Within HSE06, trigonal Re<sub>2</sub>Pt<sub>2</sub>Se<sub>5</sub>Te<sub>3</sub> (P3m1) is found to have a D(E) averaged from about 0.4 eV below to about 0.4 eV above E<sub>F</sub> of 0.264 states/eV per atom and a degree of spin polarisation around E<sub>F</sub> of -23.78 %.